Calculated properties

1. initially bare monoclinic HfO2(-111), then modified (O replaced by 2 Cl: 3.1 per nm²), recoil ejection of Hf from the surface, kick along the outward normal to the Hf atom, which has 5 Hf-O and 1 Hf-Cl bonds to the surface and lies 2.63 Å below the highest atom, 1.31 nm² cell at 0 K: r²SCAN (remark: not checked against measurements) energy to remove a neutral Hf atom to infinity without relaxation 23.72 eV